Computed values

* CaNi3Al2 in P6/mmm: r2SCAN a-axis lattice constant 5.239 Å, length of lattice vector c 3.757 Å, mass per unit volume 5.022 g/cc, mean distance to the closest neighbouring atom 2.514 Å, average distance from Ni to its 8 nearest neighbors 2.516 Å
* La2Fe2Al2C in C2/m: r2SCAN a-axis lattice constant 11.33 Å, cell parameter along the b axis 4.172 Å, length of lattice vector c 7.458 Å, mass per unit volume 5.669 g/cc, mean distance to the closest neighbouring atom 2.227 Å, conventional unit cell angle β 130.8 deg
* Sn₂Pb₃S₃Se₂ in R3m, #160: HSE06 a-axis lattice constant 4.235 Å, length of lattice vector c 51.86 Å, mass per unit volume 6.886 g/cc, mean distance to the closest neighbouring atom 2.965 Å
* AgLaMgCa in F4̄3m, #216: r2SCAN a-axis lattice constant 7.701 Å, mass per unit volume 4.526 g/cc, mean distance to the closest neighbouring atom 3.334 Å
* Mg₄SeTe₃ in I4̄2m, #121, (001) plane strained biaxially by -0.8%: r2SCAN a-axis lattice constant 6.288 Å, length of lattice vector c 12.78 Å, mass per unit volume 3.675 g/cc, mean distance to the closest neighbouring atom 2.669 Å, distance from magnesium to the closest atom in its first coordination shell 2.599 Å, first-shell Mg bond distance (max.) 2.799 Å
* Al₃P₂As in P4̄m2, #115, 1 GPa: r2SCAN a-axis lattice constant 3.904 Å, length of lattice vector c 16.54 Å, mass per unit volume 2.870 g/cc, mean distance to the closest neighbouring atom 2.385 Å, distance from aluminum to the closest atom in its first coordination shell 2.370 Å, first-shell Al bond distance (max.) 2.428 Å
* PbSnZn₂Sb₄ in I4̄, #82, 6 GPa: r2SCAN a-axis lattice constant 6.132 Å, length of lattice vector c 12.37 Å, mass per unit volume 6.739 g/cc, mean distance to the closest neighbouring atom 2.606 Å, distance from lead to the closest atom in its first coordination shell 2.824 Å, first-shell Pb bond distance (max.) 2.824 Å
* Mo₂TaC₃ in P6̄m2, #187: PBEsol a-axis lattice constant 2.932 Å, length of lattice vector c 16.96 Å, mass per unit volume 10.76 g/cc, mean distance to the closest neighbouring atom 2.187 Å
* Sc₃As₂Se in Immm, #71: r2SCAN a-axis lattice constant 3.866 Å, cell parameter along the b axis 5.464 Å, length of lattice vector c 11.62 Å, mass per unit volume 4.920 g/cc, mean distance to the closest neighbouring atom 2.703 Å
* AlLiI₄ in I4̄, #82: HSE06 a-axis lattice constant 6.756 Å, length of lattice vector c 11.43 Å, mass per unit volume 3.447 g/cc, mean distance to the closest neighbouring atom 2.591 Å, distance from iodine to the closest atom in its first coordination shell 2.550 Å, first-shell I bond distance (max.) 2.796 Å
* BiNi₄In₄Sb₃ in P4̄3m, #215: r2SCAN a-axis lattice constant 6.262 Å, mass per unit volume 8.578 g/cc, mean distance to the closest neighbouring atom 2.689 Å
* CoRhCaP₂ in I4̄m2, #119: r2SCAN a-axis lattice constant 3.963 Å, length of lattice vector c 9.544 Å, mass per unit volume 5.845 g/cc, mean distance to the closest neighbouring atom 2.462 Å, distance from rhodium to the closest atom in its first coordination shell 2.317 Å, first-shell Rh bond distance (max.) 2.317 Å